DFT results

crystal & case & functional & remark & result \\
\hline
c-silicon & substitutional sulfur atom neighboring nitrogen at an interstitial site ($\mathrm{S_{Si}}$–$\mathrm{N_{i}}$), charge +1, Cs symmetry, local vibrational mode: the 3rd highest of 3, mostly of atoms other than the defect's N and S & RPBE at r2SCAN's lattice & - & harmonic vibrational frequency (64-site supercell, single k-point) 586 cm^-1 \\
α-cristobalite SiO$_2$(101) surface with 4.9 single silanol groups per nm² & band of the Hf-O stretch of OH bonded to Hf (the higher in wavenumber of 2 such; one mode per cell) at the reacting site after the step Hf-O-H* + SiCl4 → Hf-O-SiCl3* + HCl (earlier: HfCl4 binds at O-H and loses Cl as HCl, then H2O replaces the grafted group's Cl with OH, releasing HCl (three times)), 1.6 nm² supercell & r2SCAN+rVV10 & such values missed their lab check in r2SCAN+rVV10; the product may have lower forms & vibrational frequency in the harmonic approximation 633 cm^-1 \\